D022 vanadium trialuminide, +4.5% uniaxial strain along [110]
functional: r²SCAN+D3(BJ)-ATM
mean magnitude of the group velocity on the Fermi surface: 2.183 10⁵ m/s
strain energy: 25.47 meV atom⁻¹
uniaxial normal stress (compression negative): 11.95 GPa

Au2AgIn (P3m1)
functional: WC
mean magnitude of the group velocity on the Fermi surface: 10.31 10⁵ m/s

B32 lithium aluminide, at 15 GPa
functional: RPBE
mean magnitude of the group velocity on the Fermi surface: 5.165 10⁵ m/s

hexagonal nickel(II) selenide (P6_3/mmc)
functional: RPBE
remark: doubtful
mean magnitude of the group velocity on the Fermi surface: 4.122 10⁵ m/s

PtSnO2 (R-3m)
functional: r²SCAN
remark: doubtful
mean magnitude of the group velocity on the Fermi surface: 5.392 10⁵ m/s

L12 Ag3Au, on the lattice of Ag3In
functional: WC
mean magnitude of the group velocity on the Fermi surface: 10.23 10⁵ m/s

nickeline (nickel arsenide) (P6_3/mmc), at 10 GPa
functional: WC
remark: doubtful
mean magnitude of the group velocity on the Fermi surface: 5.815 10⁵ m/s

PtAl3 (P-6m2)
functional: vdW-DF2
mean magnitude of the group velocity on the Fermi surface: 6.843 10⁵ m/s

hcp Re (P63/mmc), at 10 GPa
functional: optB88-vdW
remark: doubtful
mean magnitude of the group velocity on the Fermi surface: 5.232 10⁵ m/s

IrSn2 (Fm-3m)
functional: PBE
remark: doubtful
mean magnitude of the group velocity on the Fermi surface: 7.284 10⁵ m/s

tetragonal zirconium dihydride
functional: PBE
remark: doubtful
mean magnitude of the group velocity on the Fermi surface: 4.152 10⁵ m/s

Heusler TiRu2Al (Fm-3m)
functional: WC
mean magnitude of the group velocity on the Fermi surface: 3.392 10⁵ m/s

AlRh (P3m1)
functional: PBEsol
remark: doubtful
mean magnitude of the group velocity on the Fermi surface: 4.603 10⁵ m/s

TaMo3 (P4/mmm), on the lattice of WMo3
functional: PBE
mean magnitude of the group velocity on the Fermi surface: 6.719 10⁵ m/s

InGaNAs (R3m)
functional: LDA
remark: doubtful
mean magnitude of the group velocity on the Fermi surface: 3.788 10⁵ m/s

CsCl-type IrAl
functional: r²SCAN
mean magnitude of the group velocity on the Fermi surface: 5.069 10⁵ m/s
unscreened plasma energy averaged over polarisation directions: 4.330 eV
mean ρ0 × λ over crystal directions: 24.38 10⁻¹⁶ Ω m²

Ti (P6/mmm)
functional: PBE
mean magnitude of the group velocity on the Fermi surface: 2.347 10⁵ m/s

Ru2GeSi (P4/mmm)
functional: LDA
mean magnitude of the group velocity on the Fermi surface: 8.870 10⁵ m/s

Ni3Si (Pm-3m), -1.6% uniaxial strain along [111]
functional: PBEsol
mean magnitude of the group velocity on the Fermi surface: 1.675 10⁵ m/s
unscreened plasma energy averaged over polarisation directions: 1.864 eV
unscreened plasma energy in the basal plane: 1.867 eV
ħω_p,c: 1.859 eV
mean ρ0 × λ over crystal directions: 24.07 10⁻¹⁶ Ω m²
ρλ figure of merit for basal-plane transport: 24.26 10⁻¹⁶ Ω m²

B11 TiAg
functional: PBE
remark: doubtful
mean magnitude of the group velocity on the Fermi surface: 3.537 10⁵ m/s

4H hexagonal elemental silver, started as P63/mmc
functional: PBEsol
remark: doubtful
mean magnitude of the group velocity on the Fermi surface: 13.53 10⁵ m/s
ΔE vs. FCC: 0.090 meV atom⁻¹

hexagonal close-packed lutetium, at 8 GPa
functional: PBEsol
remark: doubtful
mean magnitude of the group velocity on the Fermi surface: 3.252 10⁵ m/s

NiAs-type rhodium monotelluride
functional: RPBE
remark: doubtful
mean magnitude of the group velocity on the Fermi surface: 4.462 10⁵ m/s

NiAs-type NiTe (P63/mmc)
functional: PW91
remark: doubtful
mean magnitude of the group velocity on the Fermi surface: 4.826 10⁵ m/s